DFT results

r2SCAN meta-GGA run on ZnCu4Th [F-43m], (311) face finished: specific surface energy = 1.6 J/m²
r2SCAN meta-GGA run on Fe3Ba3N5 [P-1] finished: theoretical density = 5.80 g/cm3, energy above the convex hull of competing phases = 19 meV atom⁻¹, cohesive energy per atom = 4.56 eV atom⁻¹, electronic DOS g(E_F) = 0.19 per eV per atom
r²SCAN+rVV10 run on Al5HgMg2BiTe9 [P1] finished: average volume per atom = 32 Å^3/atom
r2SCAN meta-GGA run on Ti2SrN3 [Immm], (010) face (remark: on (010), N next to Sr, H to N and Sr) finished: dissociation barrier of adsorbed NH3 (r2SCAN) = 0.51 eV, NH3 dissociation TS energy (r2SCAN) = -0.16 eV
G₀W₀@r²SCAN run on ordered ZnBe2Se0.5S2.5 [Cm], start: r²SCAN finished: lowest direct r2SCAN+G0W0 bandgap = 4.69 eV, r2SCAN-based G0W0 direct–fundamental gap difference = 0.29 eV
r2SCAN meta-GGA run on SnBeAsP [Cc], (20-1) face finished: specific surface energy = 0.9 J/m²
r2SCAN meta-GGA run on LaIr2Ga3 [Cmcm], (110) surface finished: work function = 3.5 eV
r²SCAN, against HSE06's band edges run on Ca4KP2I3 [R-3m], Se_I center finished: acceptor charge transition level referenced to the VBM = 0.42 eV, deepest defect energy level (above the VBM or below the CBM, whichever is closer) = 0.42 eV
r2SCAN meta-GGA run on ReW [P21/m], no spin finished: average volume per atom = 15 Å^3/atom
r2SCAN meta-GGA run on MgB [R-3m] finished: average volume per atom = 13 Å^3/atom
r2SCAN meta-GGA run on PdNiW [Pmmn], (012) face, no spin finished: specific surface energy = 2.6 J/m²
r2SCAN meta-GGA run on RhEr3B4 [Pmmm] finished: bulk elastic modulus = 149 GPa